Task: estimate the PBEsol result for Mo3Ta in #123.
Answer: formation energy per atom -0.13 eV/atom

Task: estimate the r²SCAN result for Na6GeWO8 in #3 (remark: doubtful: it includes the strain energy of another functional's geometry).
Answer: formation energy per atom -2.03 eV/atom